hexagonal CuSb (P6₃/mmc, #194) | r2SCAN | interband ε2 (3 eV): 7.5 | interband ε2 (5 eV): 6.0
CuGe (P63/mmc) | r2SCAN | interband ε2 (0.5 eV): 40 | interband ε2 (0.75 eV): 50 | interband ε2 (1 eV): 47 | interband ε2 (1.25 eV): 33 | interband ε2 (1.5 eV): 37 | interband ε2 (2 eV): 22
orthorhombic Sc₄NS₃ (Cmmm, #65) | r2SCAN | interband ε2 (0.5 eV): 48 | interband ε2 (0.75 eV): 38 | interband ε2 (1 eV): 23 | interband ε2 (1.25 eV): 14 | interband ε2 (1.5 eV): 11 | interband ε2 (2 eV): 4.8
BaPt2In (R-3m) | r2SCAN | interband ε2 (0.5 eV): 53 | interband ε2 (0.75 eV): 33 | interband ε2 (1 eV): 26 | interband ε2 (1.25 eV): 15 | interband ε2 (1.5 eV): 12 | interband ε2 (2 eV): 9.0
V6AlAs (Pm-3) | r2SCAN | interband ε2 (3 eV): 22 | interband ε2 (5 eV): 9.8
Sr2NiRuO6 (I4/m) | r²SCAN+U | interband ε2 (0.5 eV): 1.8 | interband ε2 (0.75 eV): 1.5 | interband ε2 (1 eV): 1.4 | interband ε2 (1.25 eV): 1.1 | interband ε2 (1.5 eV): 1.2 | interband ε2 (2 eV): 4.4
tetragonal Sc₂CoCu₂ (I4/mmm, #139) | r2SCAN | interband ε2 (3 eV): 16 | interband ε2 (5 eV): 8.9
rhombohedral CaY₂Ag₂Al₇ (R3̄m, #166) | r2SCAN | interband ε2 (0.5 eV): 41 | interband ε2 (0.75 eV): 31 | interband ε2 (1 eV): 26 | interband ε2 (1.25 eV): 26 | interband ε2 (1.5 eV): 27 | interband ε2 (2 eV): 27
MgHfZr2 (R-3m) | r2SCAN | interband ε2 (3 eV): 13 | interband ε2 (5 eV): 6.7
monoclinic SrPt₃Au₉ (C2/m, #12) | r2SCAN | interband ε2 (0.5 eV): 47 | interband ε2 (0.75 eV): 40 | interband ε2 (1 eV): 36 | interband ε2 (1.25 eV): 31 | interband ε2 (1.5 eV): 25 | interband ε2 (2 eV): 18
rhombohedral La₆CoIrPt₂ (R3, #146) | r2SCAN | interband ε2 (0.5 eV): 75 | interband ε2 (0.75 eV): 46 | interband ε2 (1 eV): 35 | interband ε2 (1.25 eV): 26 | interband ε2 (1.5 eV): 21 | interband ε2 (2 eV): 18
orthorhombic BiSc₂MoO₈ (Cmmm, #65) | r2SCAN | interband ε2 (3 eV): 2.7 | interband ε2 (5 eV): 2.5
Y6MgAg5 (Immm) | r2SCAN | interband ε2 (3 eV): 7.0 | interband ε2 (5 eV): 5.2
Pd4Pt2Ag (R-3m) | r2SCAN | interband ε2 (3 eV): 10 | interband ε2 (5 eV): 4.5
YPd4Pt (C2/m) | r2SCAN | interband ε2 (3 eV): 12 | interband ε2 (5 eV): 7.9
tetragonal SrRh₄Si₄ (P4₂/nmc, #137) | r2SCAN | interband ε2 (3 eV): 9.9 | interband ε2 (5 eV): 7.0
rhombohedral BaLa₂Ni (R3m, #160) | r2SCAN | interband ε2 (3 eV): 8.9 | interband ε2 (5 eV): 2.7
Zr2Pd2P3 (C2/m) | r2SCAN | interband ε2 (0.5 eV): 46 | interband ε2 (0.75 eV): 37 | interband ε2 (1 eV): 34 | interband ε2 (1.25 eV): 27 | interband ε2 (1.5 eV): 25 | interband ε2 (2 eV): 19
Mo2N (Pmmn) | r2SCAN | interband ε2 (0.5 eV): 17 | interband ε2 (0.75 eV): 28 | interband ε2 (1 eV): 27 | interband ε2 (1.25 eV): 25 | interband ε2 (1.5 eV): 27 | interband ε2 (2 eV): 26
trigonal Y₃Sb₂As (P3̄m1, #164) | r²SCAN+rVV10 | interband ε2 (3 eV): 10 | interband ε2 (5 eV): 10
cubic Rb₃Pb₄F₁₂ (Im3̄, #204) | r2SCAN | interband ε2 (0.5 eV): 0.18 | interband ε2 (0.75 eV): 0.14 | interband ε2 (1 eV): 0.08 | interband ε2 (1.25 eV): 0.05 | interband ε2 (1.5 eV): 0.03 | interband ε2 (2 eV): 0.01
monoclinic Co₄BP₃ (Pm, #6) | r2SCAN | interband ε2 (0.5 eV): 3.5 | interband ε2 (0.75 eV): 5.4 | interband ε2 (1 eV): 8.5 | interband ε2 (1.25 eV): 13 | interband ε2 (1.5 eV): 16 | interband ε2 (2 eV): 21
Pd2InSi (P21/c) | r2SCAN | interband ε2 (0.5 eV): 59 | interband ε2 (0.75 eV): 43 | interband ε2 (1 eV): 34 | interband ε2 (1.25 eV): 29 | interband ε2 (1.5 eV): 28 | interband ε2 (2 eV): 21
cubic CaLa₃Co (Pm3̄m, #221) | r2SCAN | interband ε2 (0.5 eV): 85 | interband ε2 (0.75 eV): 66 | interband ε2 (1 eV): 33 | interband ε2 (1.25 eV): 20 | interband ε2 (1.5 eV): 19 | interband ε2 (2 eV): 17
monoclinic Hf₂ZrTaN₄ (P2/m, #10) | r2SCAN | interband ε2 (0.5 eV): 68 | interband ε2 (0.75 eV): 51 | interband ε2 (1 eV): 41 | interband ε2 (1.25 eV): 17 | interband ε2 (1.5 eV): 9.8 | interband ε2 (2 eV): 4.6
tetragonal YRh₅InAs₂ (P4/mmm, #123) | r2SCAN | interband ε2 (3 eV): 12 | interband ε2 (5 eV): 7.0
trigonal Zr₂Ni₄ZnAl (P3̄m1, #164) | r2SCAN | interband ε2 (3 eV): 14 | interband ε2 (5 eV): 9.3
orthorhombic ZrRuRhPt (Pmmm, #47) | r2SCAN | interband ε2 (0.5 eV): 43 | interband ε2 (0.75 eV): 36 | interband ε2 (1 eV): 42 | interband ε2 (1.25 eV): 41 | interband ε2 (1.5 eV): 37 | interband ε2 (2 eV): 19
monoclinic CaNiSn (C2/m, #12) | r2SCAN | interband ε2 (3 eV): 9.7 | interband ε2 (5 eV): 6.0
orthorhombic Ca₂Ag₃Zn₄ (Fmmm, #69) | r2SCAN | interband ε2 (0.5 eV): 133 | interband ε2 (0.75 eV): 81 | interband ε2 (1 eV): 45 | interband ε2 (1.25 eV): 29 | interband ε2 (1.5 eV): 20 | interband ε2 (2 eV): 10
tetragonal LaMnNiC₂ (I4̄m2, #119) | r2SCAN | interband ε2 (0.5 eV): 52 | interband ε2 (0.75 eV): 24 | interband ε2 (1 eV): 25 | interband ε2 (1.25 eV): 26 | interband ε2 (1.5 eV): 22 | interband ε2 (2 eV): 17
orthorhombic YIrAl (Pbcm, #57) | r2SCAN | interband ε2 (0.5 eV): 47 | interband ε2 (0.75 eV): 26 | interband ε2 (1 eV): 15 | interband ε2 (1.25 eV): 16 | interband ε2 (1.5 eV): 21 | interband ε2 (2 eV): 20